Computed values

Q: What does rev-vdW-DF2 give for Pb3P2As4I4 in P3m1, #156?
A: The lattice parameter a is 7.118 Å, the c is 10.52 Å, the D_calc is 5.363 g/cm3 and the mean nearest-neighbour (NN) spacing is 2.558 Å.

Q: What does r²SCAN+rVV10 give for PbLaAlO4 in I4mm, #107?
A: The formation energy per atom is -2.96 eV per atom.